{"compound": "intermediate complex in the ligand exchange Pt(CH2CHCH2)2 + AlCl3 → Pt(CH2CHCH2)Cl + Al(CH2CHCH2)Cl2 in the gas phase", "system": "singlet state, old and new bonds both present", "method": "PBE0-D3(BJ)//ωB97X-D3(BJ)", "remark": "not checked against measurements", "relative enthalpy at 298 K (vs. separated reactants) [kJ mol⁻¹]": -105.3}
{"compound": "cadmium selenide", "space_group": "P6_3mc", "system": "Co_Cd at the (0001) I2 stacking fault, charge state 0", "method": "PBEsol on r²SCAN geometries", "remark": "not checked against measurements", "ΔE_seg (site adjacent to the fault plane, nearest position, negative = segregation favored) [eV]": -0.023}
{"compound": "gas-phase dissociative ionization e⁻ + ZnMeBr → ZnMe⁺ + Br + 2 e⁻", "method": "r²SCAN-D4//ωB97X-D3(BJ)", "remark": "not checked against measurements", "thermochemical threshold at 0 K [eV]": 11.57}
{"compound": "the gas-phase dissociative electron attachment e⁻ + CI → C⁻ + I", "method": "CCSD(T)//ωB97X-D3(BJ)", "remark": "not checked against measurements", "thermochemical threshold at 0 K [eV]": 1.40}